First-principles data

According to DFT (LDA), rocksalt InN (Fm-3m, cubic) (-1.5% biaxial strain in the (001) plane) has a strain energy of 6.158 meV atom⁻¹ and a mean in-plane stress (negative in compression) of -5.351 GPa.
At the PBE+D3(BJ) level, InGaS2 (P-6m2) (+3% uniaxial strain along [0001], other dimensions held) shows a strain energy of 1.818 meV atom⁻¹ and a uniaxial stress (tension positive) of 0.875 GPa.
At the PET-OMat-S (machine-learned potential) level, ordered AlAs0.5Sb0.5 (C222, orthorhombic) (-1.5% uniaxial strain along [100]) shows a strain energy of 1.155 meV atom⁻¹ and a uniaxial stress (tension positive) of -0.903 GPa.
According to DFT-PBE, HfO2 (Pca21) (+1.5% biaxial strain in the (001) plane) has a strain energy of 6.313 meV atom⁻¹ and a mean in-plane stress (negative in compression) of 5.777 GPa.
At the DFT-PBEsol level, LiKSe (P4/nmm, tetragonal) (+1.6% uniaxial strain along [100]) shows a strain energy of 0.774 meV atom⁻¹ and a uniaxial stress (tension positive) of 0.696 GPa.
According to DFT-PBEsol, B-Nb2O5 (C2/c, monoclinic) (-1.5% uniaxial strain along [100], other dimensions held) has a strain energy of 2.575 meV atom⁻¹ and a uniaxial stress (tension positive) of -4.330 GPa.
At the MACE-MPA-0 (machine-learned potential) level, NbRuO4 (Cmmm, orthorhombic) (+2.25% shear strain between [100] and [001]) shows a strain energy of 1.330 meV atom⁻¹ and a τ of 1.629 GPa.
At the PET-OMAD-S (machine-learned potential) level, ZnCd4Mg2S7 (R-3m, rhombohedral) (+1% biaxial strain in the (0001) plane) shows a strain energy of 1.609 meV atom⁻¹ and a mean in-plane stress (negative in compression) of 1.380 GPa.
At the rigid-ion Morse (force field) level, MgGeO3 (R32) (-0.8% biaxial strain in the (11-20) plane) shows a strain energy of 1.529 meV atom⁻¹ and a mean in-plane stress (negative in compression) of -3.159 GPa.
At the PET-MAD-S 1.6 (machine-learned potential) level, ordered In0.5Ga0.5AlO3 (Cm, monoclinic) (+0.5% biaxial strain in the (001) plane) shows a strain energy of 0.220 meV atom⁻¹ and a mean in-plane stress (negative in compression) of 0.653 GPa.
According to DFT-PBE, Ba2SrTi3O9 (P4/mmm) (+0.5% uniaxial strain along [001]) has a strain energy of 0.242 meV atom⁻¹ and a uniaxial stress (tension positive) of 1.162 GPa.
At the DFT-PBE level, Ge7Si3 (R3m) (+0.8% biaxial strain in the (10-10) plane) shows a strain energy of 1.406 meV atom⁻¹ and a mean in-plane stress (negative in compression) of 1.238 GPa.
According to MACE-MPA-0 (machine-learned potential), Zn3SSe2 (Cmc21, orthorhombic) (-4.5% biaxial strain in the (100) plane) has a strain energy of 30.24 meV atom⁻¹ and a mean in-plane stress (negative in compression) of -4.549 GPa.
According to DFT-PBEsol, Sn4Si4C5Ge3 (Pm, monoclinic) (-2.25% biaxial strain in the (100) plane) (remark: doubtful) has a strain energy of 12.81 meV atom⁻¹.
According to DFT-r2SCAN, ordered Sr0.5Ca0.5TaO3 (Imm2, orthorhombic) (-3.6% biaxial strain in the (001) plane, other dimensions held) (remark: doubtful) has a strain energy of 46.21 meV atom⁻¹.
At the PET-MAD-S 1.6 (machine-learned potential) level, Li5NCl2 (R-3m) (+1.5% uniaxial strain along [1-100]) shows a strain energy of 0.744 meV atom⁻¹ and a uniaxial stress (tension positive) of 1.141 GPa.
According to MACE-MPA-0 (machine-learned potential), a sheet of InAsS4 (+1% biaxial strain in its plane) has a strain energy of 1.501 meV atom⁻¹ and an avg. in-plane σ2D (tension > 0) of 0.622 N/m.
According to DFT-r2SCAN, Al2In4B2Sb3As5 (Amm2, orthorhombic) (+2.25% shear strain between [100] and [010]) has a strain energy of 0.947 meV atom⁻¹ and a τ of 0.534 GPa.
At the GFN1-xTB (tight binding) level, ordered WSe1.5S0.5 (Cm, monoclinic) (+2.4% biaxial strain in the (001) plane) shows a strain energy of 13.27 meV atom⁻¹ and a mean in-plane stress (negative in compression) of 4.668 GPa.
At the PET-OMAD-S (machine-learned potential) level, ordered W0.5Mo0.5N (P3m1, trigonal) (+3% biaxial strain in the (10-10) plane) shows a strain energy of 28.02 meV atom⁻¹ and a mean in-plane stress (negative in compression) of 14.11 GPa.
At the DFT-PBE level, ordered Sc0.6In0.4N (I4/mmm, tetragonal) (+1.5% biaxial strain in the (001) plane) shows a strain energy of 5.257 meV atom⁻¹ and a mean in-plane stress (negative in compression) of 4.465 GPa.
At the PET-OMat-S (machine-learned potential) level, In5P4Sb (R3m) (+1% biaxial strain in the (11-20) plane) shows a strain energy of 1.881 meV atom⁻¹ and a mean in-plane stress (negative in compression) of 1.025 GPa.
At the DFT-PBE level, CuPt-ordered Ga0.5Al0.5As (-0.75% uniaxial strain along [0001]) shows a strain energy of 0.509 meV atom⁻¹ and a uniaxial stress (tension positive) of -0.914 GPa.
According to DFT-r2SCAN, a 2D slab of CdF2 (+1.6% uniaxial strain along a shortest lattice vector) has a strain energy of 0.881 meV atom⁻¹ and a 2D uniaxial stress σ (positive in tension) of 0.659 N/m.
At the DFT (LDA) level, a 2D slab of GeSb2Se4 (-1% uniaxial strain in its plane, at right angles to a shortest lattice vector) shows a strain energy of 0.589 meV atom⁻¹ and a 2D uniaxial stress σ (positive in tension) of -1.024 N/m.
According to SevenNet-0 (machine-learned potential), ordered Ga0.5Al0.5P (P-4m2, tetragonal) (+3% uniaxial strain along [100]) has a strain energy of 4.917 meV atom⁻¹ and a uniaxial stress (tension positive) of 2.616 GPa.
At the DFT-PBEsol level, a 2D slab of ZrAsBr (+2% biaxial strain in its plane) shows a strain energy of 6.361 meV atom⁻¹ and an avg. in-plane σ2D (tension > 0) of 1.221 N/m.
At the MACE-MPA-0 (machine-learned potential) level, PdPt3 (Pm-3m) (+1.2% shear strain between [110] and [001]) shows a strain energy of 0.557 meV atom⁻¹ and a τ of 0.956 GPa.
At the DFT-PBE level, SnHfSr2O6 (C2/m, monoclinic) (+2% biaxial strain in the (001) plane, other dimensions held) shows a strain energy of 11.21 meV atom⁻¹ and a mean in-plane stress (negative in compression) of 6.253 GPa.
At the DFT-PBEsol level, CrAlB3 (Cm) (-1% biaxial strain in the (001) plane) shows a strain energy of 3.151 meV atom⁻¹ and a mean in-plane stress (negative in compression) of -5.574 GPa.
At the SevenNet-0 (machine-learned potential) level, C40 TaGe2 (-0.5% uniaxial strain along [0001]) shows a strain energy of 0.276 meV atom⁻¹ and a uniaxial stress (tension positive) of -1.041 GPa.
At the PET-OMat-S (machine-learned potential) level, FeAl2F9 (P-3m1) (+1% biaxial strain in the (0001) plane) shows a strain energy of 1.255 meV atom⁻¹ and a mean in-plane stress (negative in compression) of 1.548 GPa.